First-principles data

Formula & Symmetry & Case & Method & Remark & Ionisation energy [eV] \\
\hline
trigonal InZnVF6 & P312 & (11-20) surface, 5.3 Å slab & HISS & - & 7.04 \\
orthorhombic SrHOI & Pnma & (010) surface, 10.5 Å slab & r2SCAN & - & 5.41 \\
W2Se3Te & - & two-dimensional structure & PBEsol & doubtful & 4.97 \\
roterbärite (CuPdBiSe3) & - & (001) surface, 20.0 Å slab & PBEsol & - & 5.14 \\
orthorhombic BiGaO3 & Pcca & (001) surface, 9.9 Å slab & r2SCAN & - & 4.61 \\
Na2Tl3Br5 & - & thin film exposing the (100) face, thickness ≈ 13 Å, indices referred to the ordered cell, Ag substituted for the outermost Tl & r2SCAN & - & 6.94 \\
rhombohedral Sn2Ge3SeTe4 & R3m & (11-20) surface, 4.3 Å slab & r2SCAN+rVV10 & - & 4.98 \\
orthorhombic K2PdS2 & Cmc21 & (010) surface, 17.2 Å slab & r2SCAN & - & 3.22 \\
monoclinic AgZnInSe3 & Cm & (010) surface, 6.2 Å slab & r2SCAN & - & 5.72 \\
MgHgS2 & Cm & (010) surface, 8.2 Å film & r2SCAN & - & 6.35 \\
tetragonal AgZn2GaO4 & I-42m & (100) surface, 9.6 Å slab & r2SCAN & - & 6.97 \\
Pb3Se2Te & P-3m1 & (11-20) surface, 8.8 Å film & HSE06 & - & 5.09 \\
scandium oxybromide (ScOBr) & - & two-dimensional structure & N12 & - & 7.05 \\
monoclinic Rb2AuCuTe2 & C2/m & (100) surface, 8.0 Å slab & revTPSS & - & 3.46 \\
monoclinic InAl3As3Sb & Cm & (010) surface, 10.4 Å slab & mBEEF & - & 5.57 \\
ScAgP2Se6 & P-31c & sheet, 2 layers & HISS & - & 6.70 \\
tetragonal rubidium silver bismuth chloride (Rb2AgBiCl6) & I4/m & (100) surface, 14.6 Å slab & LDA & - & 6.10 \\
orthorhombic BaCu2S2 & Pnma & (001) surface, 20.4 Å slab & r2SCAN & - & 2.82 \\
trigonal lead iodide (PbI2) & P3m1 & two-dimensional structure, layer number N = 1 & HSE06 & - & 6.89 \\
In2PAs & Cm & (010) surface, 10.6 Å film & r2SCAN & - & 5.24 \\
monoclinic W2SeTe3 & P21/m & two-dimensional structure, layer number N = 1 & HSE12s & doubtful & 5.23 \\
trigonal CsYMnBr6 & P312 & (11-20) surface, 3.5 Å slab & r2SCAN+rVV10 & - & 6.05 \\
AgHg2AlS4 & I-42m & (100) surface, 5.8 Å film & HSE06 & - & 7.01 \\
rhombohedral Ga2Al2N3P & R3m & (11-20) surface, 6.5 Å slab & r2SCAN & - & 5.11 \\